Calculated properties

We ran optB88-vdW//rev-vdW-DF2 on an adlayer of atomic P on Rh(100) (1.16 nm² cell) and found that its mean formation energy per adsorbate (0.9 per nm², against PH3(g) and H2(g)) is -2.86 eV, its mean formation energy per adsorbate (2.6 per nm², against PH3(g) and H2(g)) is -2.85 eV, its mean formation energy per adsorbate (5.2 per nm², against PH3(g) and H2(g)) is -2.77 eV, its mean formation energy per adsorbate (6.0 per nm², against PH3(g) and H2(g)) is -2.74 eV, its mean formation energy per adsorbate (7.7 per nm², against PH3(g) and H2(g)) is -2.47 eV and its mean formation energy per adsorbate (8.6 per nm², against PH3(g) and H2(g)) is -2.26 eV.

When N(CH<sub>3</sub>)<sub>2</sub>-covered Al-terminated NiAl(100) (1.0 nm² surface supercell) is calculated with rev-vdW-DF2 (remark: not checked against measurements), the mean formation energy per adsorbate (1.0 per nm², against CH4(g), NH3(g) and H2(g)) is 0.38 eV, the mean formation energy per adsorbate (2.0 per nm², against CH4(g), NH3(g) and H2(g)) is 0.39 eV, the mean formation energy per adsorbate (3.0 per nm², against CH4(g), NH3(g) and H2(g)) is 0.46 eV, the mean formation energy per adsorbate (4.0 per nm², against CH4(g), NH3(g) and H2(g)) is 0.53 eV, the mean formation energy per adsorbate (5.0 per nm², against CH4(g), NH3(g) and H2(g)) is 0.66 eV and the mean formation energy per adsorbate (6.0 per nm², against CH4(g), NH3(g) and H2(g)) is 1.15 eV.

We ran optB88-vdW//rev-vdW-DF2 on Ir(100) slab with a CHC adsorbate layer (1.19 nm² surface supercell) (remark: the surface itself rearranges; a forced packing, past saturation) and found that its mean formation energy per adsorbate (10.1 per nm², against CH4(g) and H2(g)) is 3.00 eV.

When an adlayer of Me-amd on Al/Cu-terminated θ-CuAl2(101) (1.41 nm² cell, Me-amd: N,N'-dimethylacetamidinate) is calculated with RPBE//rev-vdW-DF2 (remark: not checked against measurements; the surface itself rearranges), the mean formation energy per adsorbate (2.1 per nm², against CH4(g), NH3(g) and H2(g)) is 4.95 eV and the mean formation energy per adsorbate (2.8 per nm², against CH4(g), NH3(g) and H2(g)) is 5.09 eV.

When an adlayer of iPr-amd on Al/Cu-terminated η2-CuAl(001) (axes b < c < a) (1.48 nm² cell, iPr-amd: N,N'-diisopropylacetamidinate) is calculated with RPBE//rev-vdW-DF2 (remark: not checked against measurements; at best metastable in rev-vdW-DF2; may be far too high, as forms that rebuild the surface were set aside), the mean formation energy per adsorbate (2.7 per nm², against CH4(g), NH3(g) and H2(g)) is 10.59 eV.

When adsorbed layer of Ni atoms on Al-terminated Ni<sub>2</sub>Al<sub>3</sub>(10-11) (1.21 nm² surface supercell) is calculated with optB88-vdW//rev-vdW-DF2 (remark: not checked against measurements), the mean formation energy per adsorbate (0.8 per nm², against Ni(s)) is -0.13 eV, the mean formation energy per adsorbate (4.1 per nm², against Ni(s)) is -0.24 eV, the mean formation energy per adsorbate (6.6 per nm², against Ni(s)) is -0.21 eV, the mean formation energy per adsorbate (8.3 per nm², against Ni(s)) is -0.20 eV, the mean formation energy per adsorbate (10.8 per nm², against Ni(s)) is -0.18 eV and the mean formation energy per adsorbate (12.4 per nm², against Ni(s)) is -0.17 eV.

We ran optB88-vdW//rev-vdW-DF2 on an acac overlayer on the mixed Al/Ru termination of RuAl(110) (1.77 nm² cell, acac: acetylacetonate) (remark: not checked against measurements; the surface itself rearranges; a forced packing, past saturation) and found that its mean formation energy per adsorbate (4.5 per nm², against CH4(g), H2O(g) and H2(g)) is 4.82 eV.

When an adlayer of Cp on Al-terminated D023-ZrAl3(110) (1.47 nm² surface supercell) is calculated with optB88-vdW//rev-vdW-DF2 (remark: not checked against measurements), the mean formation energy per adsorbate (4.8 per nm², against CH4(g) and H2(g)) is 5.54 eV.